C4H8N2O4 in #12, under an applied pressure of 2 GPa
functional: r2SCAN+D3(BJ)
calculated bandgap: 3.18 eV

BaSrAgBi in F-43m
functional: DFT-r2SCAN
calculated bandgap: 0.24 eV

HfSn2S3Se3 in #146
functional: r2SCAN+rVV10
calculated bandgap: 0.69 eV

C26H28N4O2 in #14, under an applied pressure of 0.5 GPa
functional: GW (G₀W₀@PBE)
calculated bandgap: 3.27 eV

Mg2Zr2Mn in #139, -3% [110] uniaxial strain
functional: PBEsol+DMFT
calculated bandgap: 0.00 eV

Ag2SiSe3 in P21/c
functional: DFT-HSE06
calculated bandgap: 1.75 eV

Rh2AgGe in #123, ordered P4/mmm structure with 33% unlike-atom pairs
functional: HISS+SOC
calculated bandgap: 0.00 eV

BaSrMnZn2As2O2 in I4mm, +1% biaxial strain in the (001) plane
functional: DFT-HSE06
calculated bandgap: 0.00 eV

SrMg3Ge8O20 in #6
functional: DFT-PBEsol
calculated bandgap: 2.73 eV

As8Te3 in #166, under an applied pressure of 0.5 GPa
functional: DFT (LDA)
calculated bandgap: 0.00 eV

GaAl2B2Sb5 in R3m
functional: DFT-HSE06
calculated bandgap: 0.16 eV

C23H6F10O2S2 in #2, under an applied pressure of 2 GPa
functional: optB86b-vdW
calculated bandgap: 1.11 eV

C14H12N2O4 in #2, under an applied pressure of 3 GPa
functional: sX-LDA
calculated bandgap: 3.11 eV

Hf4SiC3 in #194
functional: DFT-HSE06
calculated bandgap: 0.00 eV

HfVNb2N2 in #38
functional: DFT-HSE06
calculated bandgap: 0.00 eV

Ba2La2O5 in P4/mmm, on the lattice of Ba2Y2O5
functional: DFT (LDA)
calculated bandgap: 1.69 eV

RuTiTaO6 in #102, -0.5% (001) biaxial strain
functional: BEEF-vdW
calculated bandgap: 0.00 eV

BaFePtP2 in F222, -3% uniaxial strain along [110]
functional: DFT-HSE06
remark: doubtful: it relaxed to a cell whose proportions differ from the given one's by over 8%
calculated bandgap: 0.00 eV

Ca2Ag2STeF2 in #99
functional: HSE12s
calculated bandgap: 1.55 eV

InAuSb in #216
functional: DFT (LDA)
calculated bandgap: 0.00 eV

NaScW2O8 in #164
functional: DFT-HSE06
calculated bandgap: 5.77 eV

Sr4Zn3Ga in #25
functional: DFT-r2SCAN
calculated bandgap: 0.00 eV

TaSi6CGe6 in #8
functional: SCAN
calculated bandgap: 0.00 eV

Nb2Re2S7Te in Pm
functional: DFT (LDA)
calculated bandgap: 0.45 eV

ordered Ba0.25Ca0.75O in #65, under an applied pressure of 1.5 GPa
functional: DFT-HSE06
calculated bandgap: 4.31 eV

CaLi4As2 in R-3m
functional: LMBJ
calculated bandgap: 1.65 eV

ordered Fr2KI0.5Cl2.5 in #164, under an applied pressure of 4 GPa
functional: DFT-HSE06
calculated bandgap: 4.49 eV

CdAl4Sb4Se in #160
functional: HSEsol
calculated bandgap: 1.41 eV

GaBiV2O8 in P-1
functional: M05-2X
calculated bandgap: 6.17 eV

HfGe2 in #191
functional: vdW-DF3-opt2
calculated bandgap: 0.00 eV
experiment: HfGe2 (Cmcm): band gap 0 eV (a metal, no gap)

ordered In0.5Al0.5P0.25As0.75 in #35, +3% (001) biaxial strain
functional: DFT-HSE06
calculated bandgap: 1.58 eV

FePd4Zn in #123
functional: DFT-r2SCAN
remark: not the ground state
calculated bandgap: 0.00 eV